HfV4O6 (space group C2/m, No. 12); r2SCAN+U; maximum on-site magnetic moment 2.19 Bohr magnetons; μ_0M_s 0.00 T; energy by which FM order is favored over the best competing order -257 meV per magnetic atom
Au4S (space group P-43m, No. 215); r2SCAN+rVV10; calculated lowest direct bandgap 0.64 eV